DFT results

[DFT-HSE06] Ta3Zn2N in P4132, C substituting for N, 1 in 4: computed HOMO-LUMO gap = 0.000 eV
[RS-DDH] Cd3Ga2GeO8 in Cm, neutral Cd vacancy (site 3 of 3), 28-atom cell: computed HOMO-LUMO gap = 1.241 eV, M_tot per cell = 2 Bohr magnetons, maximum local spin moment = 0.607 Bohr magnetons
[DFT-HSE06] Al6AsPSb4 in P1, carbon substitutional on phosphorus, 1 in 4: computed HOMO-LUMO gap = 0.000 eV
[DFT-PBEsol] AlAs4Ga5P2 in P3m1, neutral phosphorus interstitial, 36-atom cell: computed HOMO-LUMO gap = 0.000 eV
[DFT-PBEsol] Cd2HgSe2Te in Cm, arsenic substitutional on selenium (site 3 of 4), 1 in 12: computed HOMO-LUMO gap = 0.000 eV
[HSE06+D3(BJ)] 2H-MoS2 in P63/mmc, K substituting for Mo, 1 in 8: computed HOMO-LUMO gap = 0.000 eV
[DFT (LDA)] K5PdO2I in P4/mmm, neutral I vacancy, 36-atom cell: computed HOMO-LUMO gap = 0.000 eV
[WC] Ga5AlAs2Sb4 in Pmm2: computed HOMO-LUMO gap = 0.127 eV
[DFT (LDA)] Mo3SSe7W in Pm, neutral molybdenum monovacancy (site 3 of 3), 24-atom cell: computed HOMO-LUMO gap = 0.000 eV
[rev-vdW-DF2] InGaN2 in P-4m2, As substituting for N (next to 4 In), 1 in 16: computed HOMO-LUMO gap = 0.000 eV
[DFT (LDA)] As2Ga6PSb3 in P3m1, neutral antisite antimony on the phosphorus sublattice, 48-atom cell: computed HOMO-LUMO gap = 0.000 eV
[DFT-HSE06] alpha-arsenic telluride in C2/m, gold substitutional on arsenic (6-fold site), 1 in 12: computed HOMO-LUMO gap = 0.076 eV
[DFT-PBEsol] ordered Ga0.25Al0.75Sb in I-42m, neutral antisite antimony on the gallium sublattice, 32-atom cell: computed HOMO-LUMO gap = 0.000 eV
[vdW-DF3-opt2] AgCuGa2Se2Te2 in C2, Sb substituting for Te, 1 in 10: computed HOMO-LUMO gap = 0.000 eV
[DFT-HSE06] Ba2MnO6U in Fm-3m, tungsten substitutional on uranium, 1 in 4: computed HOMO-LUMO gap = 1.440 eV, M_tot per cell = 20 Bohr magnetons, maximum local spin moment = 4.078 Bohr magnetons
[DFT-HSE06] CuSiO3 in Pmma, Ag substituting for Cu, 1 in 8 (remark: not the ground state): computed HOMO-LUMO gap = 2.683 eV, M_tot per cell = 6 Bohr magnetons, maximum local spin moment = 0.780 Bohr magnetons
[DFT-r2SCAN] niobium tetratelluride (NbTe4) in C2/c, iron substitutional on niobium, 1 in 6 (remark: doubtful: the moment doesn't fit the electron count, so bands are partly filled on this k-mesh): computed HOMO-LUMO gap = 0.000 eV
[DFT-HSE06] zinc-blende BeS in F-43m, Rh substituting for Be, 1 in 27: computed HOMO-LUMO gap = 1.696 eV, M_tot per cell = 3 Bohr magnetons, maximum local spin moment = 1.674 Bohr magnetons
[DFT (LDA)] cadmium oxide (CdO) in P6_3mc, neutral oxygen interstitial, 32-atom cell: computed HOMO-LUMO gap = 0.000 eV
[DFT-PBEsol] As3B5PSb in R3m, neutral boron monovacancy (next to 1 As and 3 Sb), 40-atom cell: computed HOMO-LUMO gap = 0.000 eV
[r2SCAN+D4] Ga3AlP4 in P-1, neutral Ga vacancy (site 3 of 3), 32-atom cell (remark: doubtful: the moment doesn't fit the electron count, so bands are partly filled on this k-mesh): computed HOMO-LUMO gap = 0.000 eV
[SG4] Hg2SeTe in P-4m2: computed HOMO-LUMO gap = 0.000 eV
[r2SCAN+rVV10] IrTaZn2 in I-4m2, neutral zinc monovacancy (site 2 of 2), 32-atom cell: computed HOMO-LUMO gap = 0.000 eV
[PBE0] NaCl-type tin selenide, neutral antisite tin on the selenium sublattice, 32-atom cell (remark: doubtful): computed HOMO-LUMO gap = 0.000 eV, M_tot per cell = 0.244 Bohr magnetons, maximum local spin moment = 0.008 Bohr magnetons
[RS-DDH] 2H β-gallium selenide, niobium substitutional on selenium, 1 in 16: computed HOMO-LUMO gap = 0.069 eV, M_tot per cell = 1 Bohr magnetons, maximum local spin moment = 0.742 Bohr magnetons
[GAM] N7Sc6Y in Immm: computed HOMO-LUMO gap = 0.000 eV
[DFT (LDA)] Pt2SSe5Sn in P3m1, neutral antisite selenium on the platinum sublattice (next to 6 Se), 36-atom cell: computed HOMO-LUMO gap = 0.067 eV
[DFT-PBEsol] As6GaIn6Sb in P1, neutral arsenic interstitial, 28-atom cell: computed HOMO-LUMO gap = 0.000 eV
[CAM-B3LYP] CdCl4K2 in C2/m, selenium substitutional on chlorine (next to 2 Cd), 1 in 16: computed HOMO-LUMO gap = 5.099 eV, M_tot per cell = 1 Bohr magnetons, maximum local spin moment = 0.541 Bohr magnetons
[SOGGA] Cu2GeTe4Tl2 in Fmm2, neutral tellurium monovacancy (site 2 of 2), 36-atom cell: computed HOMO-LUMO gap = 0.082 eV
[r2SCAN0] MoSe3Te5W3 in P3m1, vanadium substitutional on tungsten (next to 6 Se), 1 in 9: computed HOMO-LUMO gap = 0.000 eV
[DFT (LDA)] HgS3TeZn3 in P3m1, iodine substitutional on tellurium, 1 in 4: computed HOMO-LUMO gap = 0.000 eV